{"compound": "Al2AsP", "space_group": "P-4m2", "method": "GGA-PBEsol", "volume per atom [Å3/atom]": 21.7}
{"compound": "Mg1 O5 Zn4", "space_group": "R3m", "system": "Al_Zn (site 1 of 4), 25% Al doping", "measured": "Zn0.8Mg0.2O (alloy, wurtzite, P63mc): optical gap 3.75 eV (film, 300 K, nominal composition, Mg fraction 0.1725 by EDX, Tauc plot of absorption)", "method": "r²SCAN+D3(BJ)", "calculated max. energy gap near E_F [eV]": 0.592, "calculated energy separation between the highest filled and lowest empty states [eV]": 0.000}
{"compound": "orthorhombic GeS", "system": "two-dimensional structure, 1L nanosheet", "method": "LDA", "remark": "doubtful", "hole effective mass (harmonic mean over directions) [m₀]": 0.378}
{"compound": "CuPt-ordered InAlP2(11-20) surface", "space_group": "R3m", "system": "8.1 Å thick layer", "method": "GGA-PBE", "electron affinity [eV]": 4.02}
{"compound": "Cd1 Mg1 Te2", "space_group": "R3m", "method": "PBE+D4", "volume per atom [Å3/atom]": 34.2}
{"compound": "AgCrSeTe", "space_group": "Cm", "method": "HSEsol", "remark": "doubtful: the step to a band edge, which was taken from another method's bands, may not hold here", "calculated band-gap energy [eV]": 0.29}
{"compound": "Al1 In5 N2 Sb4", "space_group": "Pm", "system": "neutral Cu_i, 24-atom host supercell", "method": "r²SCAN", "average DOS within approximately ±0.4 eV of the Fermi level [states/eV per atom]": 0.168}
{"compound": "Hf3 S1 Se4 Te1", "space_group": "P3m1", "system": "Sb_Te, 1 out of 4", "method": "LDA", "remark": "doubtful: it includes the strain energy of another functional's geometry", "substitution energy [eV]": 1.22}
{"compound": "Al1 As5 Ga4", "space_group": "Cm", "method": "GGA-PBE", "formation enthalpy [eV per atom]": -0.37}
{"compound": "Ca1 Cd1 I4", "space_group": "P2/m", "system": "two-dimensional structure, N = 2 layers", "method": "r²SCAN+rVV10", "ionization potential [eV]": 6.83}
{"compound": "Ba4 O12 Pb1 Sn1 Zr2", "space_group": "I4/mmm", "method": "HSE", "calculated band-gap energy [eV]": 2.24}
{"compound": "Hf1 N2 Ti1(110) surface", "space_group": "P4/mmm", "system": "6.6 Å thick layer", "method": "GGA-PBEsol", "surface energy σ [J m⁻²]": 1.59}